Within rev-vdW-DF2, Ir(111) with adsorbed C2 is found to have a shortest C–Ir bond length between adsorbate and surface of 2.02 Å and an intramolecular C–C bond length of the adsorbed species of 1.40 Å.